{"compound": "K2Ba3Cu2Sb2S10", "space_group": "C2/m", "system": "electrons", "method": "HSE06 + spin-orbit coupling", "S (900 K, doping 1e+18 cm⁻³) [μV K⁻¹]": -680, "S (900 K, doping 1e+19 cm⁻³) [μV K⁻¹]": -482, "S (900 K, doping 1e+20 cm⁻³) [μV K⁻¹]": -286, "S (900 K, doping 1e+21 cm⁻³) [μV K⁻¹]": -107}
{"compound": "Mo3Al8", "space_group": "C2/m", "method": "r2SCAN + spin-orbit coupling", "remark": "The undoped crystal's own electrons and holes change the coefficient by 10 μV/K or more up to 10²⁰ per cm³ at 300 K, up to 10²¹ at 600 K and up to 10²¹ at 900 K, and the second set's often at heavier doping and lower temperature too. Those values, of which some even have their sign reversed, hang on the overlap, and on giving electrons and holes the same relaxation time. HSE06 gives these bands a gap of 0.18 eV", "undoped electrical conductivity over relaxation time along the best-conducting direction at 300 K [×10¹⁸ per Ω m s]": 7.5, "undoped electrical conductivity over relaxation time along the best-conducting direction at 600 K [×10¹⁸ per Ω m s]": 13, "undoped electrical conductivity over relaxation time along the best-conducting direction at 900 K [×10¹⁸ per Ω m s]": 19, "σ/τ (no doping, second principal direction, T = 300 K) [×10¹⁸ per Ω m s]": 5.4, "σ/τ (no doping, second principal direction, T = 600 K) [×10¹⁸ per Ω m s]": 9.0, "σ/τ (no doping, second principal direction, T = 900 K) [×10¹⁸ per Ω m s]": 13}
{"compound": "CoCr2SeS3", "space_group": "Imm2, No. 44", "system": "600 K", "method": "DFT-r2SCAN", "50% thermal conductivity accumulation frequency at 100 nm grain size [1/cm]": 73, "90% thermal conductivity accumulation frequency at 100 nm grain size [1/cm]": 148}
{"compound": "BaAu2SnS4", "space_group": "I222, No. 23", "system": "600 K", "method": "r2SCAN+rVV10", "lattice thermal conductivity κ_L in the a direction [W/m-K]": 0.86, "κ_L along b [W/m-K]": 0.36, "c-axis lattice thermal conductivity [W/m-K]": 0.63}
{"compound": "Cr2P4O13", "space_group": "P21/c, No. 14", "system": "300 K", "method": "r2SCAN+U", "lattice thermal conductivity along the a axis within a single 100 nm grain [W/m-K]": 2.1, "intragranular κ_lat along the b axis (grain size 100 nm) [W/m-K]": 2.6, "κ_L along c in a single 100 nm grain [W/m-K]": 2.2}
{"compound": "Ba3GaGe3", "space_group": "Imm2, No. 44", "method": "DFT-r2SCAN", "total e–ph coupling constant": 0.68, "proportion of the total e-ph coupling strength λ carried by the three lowest-lying branches [%]": 43, "critical temperature for superconductivity [K]": 2.1, "T_c (anisotropic) [K]": 2.4, "critical temperature T_c estimated with McMillan's equation [K]": 2.3, "critical temperature T_c estimated with the Allen–Dynes equation [K]": 2.4}
{"compound": "Cu4CrSe4", "space_group": "I-42m, No. 121", "method": "DFT-r2SCAN", "u_rms,∥c(Cu, 298 K) [angstrom]": 0.123, "Cu RMS displacement ⊥ c at 298 K [angstrom]": 0.125, "u_rms,∥c(Cr, 298 K) [angstrom]": 0.090, "Cr RMS displacement ⊥ c at 298 K [angstrom]": 0.093, "u_rms,∥c(Se, 298 K) [angstrom]": 0.105, "Se RMS displacement ⊥ c at 298 K [angstrom]": 0.105}
{"compound": "ZnWO4", "space_group": "C2/c", "method": "r2SCAN+rVV10", "RMS atomic displacement (Zn, a axis, 298 K) [angstrom]": 0.079, "RMS atomic displacement (Zn, b axis, 298 K) [angstrom]": 0.124, "u_rms,∥c(Zn, 298 K) [angstrom]": 0.083, "RMS atomic displacement (W, a axis, 298 K) [angstrom]": 0.070, "RMS atomic displacement (W, b axis, 298 K) [angstrom]": 0.076, "u_rms,∥c(W, 298 K) [angstrom]": 0.064}